First-principles data

hydrogen-terminated Si(001)-2×1 surface, reaction BCl3(g) + H* → BCl2* + HCl(g) (exchange with a surface group; the two bonds swap partners) at a surface Si atom, surface supercell of 2.36 nm²; transition-state theory on RPBE//r2SCAN+rVV10 (remark: not checked against measurements); lg(r/s⁻¹) per free surface site, gas → TS, 1 Torr, 400 °C -12.6; lg(r/s⁻¹) per free surface site, gas → TS, 1 Torr, 600 °C -9.1; lg(r/s⁻¹) per free surface site, gas → TS, 1 Torr, 800 °C -6.9; lg(r/s⁻¹) per free surface site, gas → TS, 1 Torr, 1000 °C -5.3
O diffusion along the Σ9 (114)[1-10] symmetric tilt grain boundary in bcc Mo; r2SCAN (remark: this method missed its lab check); energy of the segregated solute minus that at its most stable site in bulk Mo -2.44 eV
breakdown of CHNH2 already adsorbed on tungsten (110) into NH2* and CH*; harmonic transition-state theory on RPBE//rev-vdW-DF2; log₁₀ of the forward rate constant kf (s⁻¹) at 200 °C 9.1; log₁₀ of the forward rate constant kf (s⁻¹) at 300 °C 9.9; log₁₀ of the forward rate constant kf (s⁻¹) at 400 °C 10.5; log10 of the reverse rate coefficient in s⁻¹ per surface site at 300 °C, for unit coverages of the reacting species -4.4
amorphous In-Ga-Zn oxide (In:Ga:Zn = 1:3:2), O atom (bonded to 2 Ga and 1 Zn; 3.46 Å from the defect) at an O vacancy holding one H (charge -1; as H on metal; the missing O was bonded to 3 Ga; nearest metals Ga at 1.4 Å, In at 2.1 Å, Zn at 2.4 Å, Ga at 3.3 Å and Ga at 3.4 Å); LAK on r2SCAN geometries (remark: such values missed their lab check; a learned potential made the glass; metals trap two of the electrons, and in HSE06 such forms are almost never as stable as charge +1); ¹⁷O C_Q 5.14 MHz
clean TiN (100) facet, reaction [C6H6N]* + Ru(tmm)(CO)3 → [C6H6N]Ru(tmm)(CO)2* + CO (Ru(tmm)(CO)3 = tricarbonyl(trimethylenemethane)ruthenium) at a full inhibitor layer of aniline (bound by aniline → C6H6N* + ½ H2; 4.5 per nm²), at a gas pressure of 10 Pa, in a 1.78 nm² simulation cell; transition-state theory on r2SCAN+rVV10 (remark: not checked against measurements; from a constrained structure, not a true saddle; its electronic state is in doubt; the final products' energy is unknown; with estimated vibrations); log10 of the net rate per site in s⁻¹ at 150 °C, ignoring competing reactions -65.5; log10 of the net rate per site in s⁻¹ at 250 °C, ignoring competing reactions -53.5; log10 of the net rate per site in s⁻¹ at 350 °C, ignoring competing reactions -45.2
low-density amorphous InGaZnO4 (5.24 g/cm³), Ga atom (bonded to 4 O at 1.83 to 1.90 Å), pristine, quenched model 5; r2SCAN (remark: such values missed their lab check; a learned potential made the glass); gallium-71 quadrupolar coupling C_Q 11.8 MHz; asymmetry parameter η of the electric field gradient tensor 0.51
gaseous AlH(NHMe), name: hydrido(methylamido)aluminium; ωB97M-V//ωB97X-D3(BJ); contribution of aluminum 3p atomic orbitals to the molecular orbital that loses an electron on vertical ionization 46 %; contribution of aluminum 3s atomic orbitals to the molecular orbital that loses an electron on vertical ionization 31 %; contribution of hydrogen 1s atomic orbitals to the molecular orbital that loses an electron on vertical ionization 11 %; hole-orbital weight outside the occupied free-atom shells (vertical ionization) 6 %; root-mean-square (RMS) radius of the orbital from which the electron is removed in vertical ionization 1.7 Å
elementary step SiCl2N(C(CH3)(NCH3))(CH3)* → SiClN(C(CH3)(NCH3))(CH3)* + Cl* on CoSi(100) with mixed Co/Si termination; r2SCAN+rVV10//rev-vdW-DF2 (remark: not checked against measurements; the slab's lower magnetic state isn't used); ΔE of reaction with adsorbates at infinite separation 0.36 eV
initially bare AlN(10-10), after adsorbing 2.2 F per nm², 0.93 nm² cell; r2SCAN+rVV10; average Bader charge on added F atoms coordinated to 1 Al -0.89 e; mean F-Al bond length for added fluorine bonded to 1 Al 1.662 Å
first intermediate in the aqueous cleavage of the Si-N bond of Si(NH2)3-NH2 (a cluster model of silicon nitride) by HO2⁻ (keeping its O-O bond), 3 further explicit waters, etchant at 1 mol/L, associative path; at this point: adduct; ωB97M-V/SMD//B3LYP-D4; Wiberg bond order between the central Si and the leaving N 0.72; central Si atomic charge (IAO) 1.69 e; leaving N atom charge (IAO) -1.04 e; WBI(Si–O, new bond) 0.44
gaseous Ta(O)H(OiPr)2, name: hydridodiisopropoxooxotantalum; ωB97X-D3(BJ); minimum Ta–O distance between central atom and ligand 1.723 Å; longest Ta(center)–O(ligand) distance 1.885 Å; r(Ta-H) (center to ligand) 1.797 Å; smallest H–Ta–O bond angle 106 degrees; largest ∠H–Ta–O 109 degrees; O-Ta-O bond angle (min.) 110 degrees
La6Pd13Zn4 in Im-3m, r2SCAN structure; LAK + Boltzmann transport with a constant mean free path (remark: not checked against measurements); Δρ⊥/ρ0 (orbital, averaged over three axes, Bλ = 100 T·nm) 2.5 %; Δρ⊥/ρ0 (orbital, averaged over three axes, Bλ = 1000 T·nm) 63 %; longitudinal orbital MR ratio [ρ(B) − ρ(0)]/ρ(0) at Bℓ = 100 T nm, three-axis mean 2.3 %; longitudinal orbital MR ratio [ρ(B) − ρ(0)]/ρ(0) at Bℓ = 1000 T nm, three-axis mean 41 %